Computed values

With DFT (r2SCAN), we obtain for Ge₂O₃ (R3̄c, no. 167) a calculated density of 3.80 g/cm^3, a ΔE vs. competing phases of 129 meV atom⁻¹ and a cohesive energy per atom of 4.76 eV per atom. Calculations on CaSmSi2 (Pmmn) with DFT (r2SCAN) yield a calculated density of 4.38 g/cm^3, a ΔE vs. competing phases of 0 meV atom⁻¹ and a DOS at the Fermi level of 0.43 per eV per atom. Calculations on La₄C₉ (R3c, no. 161) with DFT (r2SCAN) yield a calculated density of 5.40 g/cm^3, a ΔE vs. competing phases of 13 meV atom⁻¹ and a cohesive energy per atom of 6.77 eV per atom. Calculations on PbZn₂O₄ (R3̄, no. 148) with DFT (r2SCAN) yield a calculated density of 6.62 g/cm^3 and a cohesive energy per atom of 3.70 eV per atom. Calculations on CaNiSi (P4/nmm, no. 129) with DFT (r2SCAN) yield a calculated density of 3.83 g/cm^3, a ΔE vs. competing phases of 15 meV atom⁻¹, a cohesive energy per atom of 4.38 eV per atom and a DOS at the Fermi level of 0.64 per eV per atom. Calculations on SrNb₂Se₄ (Pmmn, no. 59) with DFT (r2SCAN) yield a calculated density of 5.81 g/cm^3, a ΔE vs. competing phases of 25 meV atom⁻¹ and a cohesive energy per atom of 4.93 eV per atom. Calculations on Zr₂Ta₂C₃N (I4/mmm, no. 139) with DFT (r2SCAN) yield a calculated density of 10.43 g/cm^3, a ΔE vs. competing phases of 38 meV atom⁻¹, a cohesive energy per atom of 7.94 eV per atom and a DOS at the Fermi level of 0.22 per eV per atom. Calculations on Li₃Ru₁₇ (P6̄m2, no. 187) with DFT (r2SCAN) yield a calculated density of 10.41 g/cm^3, a ΔE vs. competing phases of 36 meV atom⁻¹, a cohesive energy per atom of 5.55 eV per atom and a DOS at the Fermi level of 0.77 per eV per atom.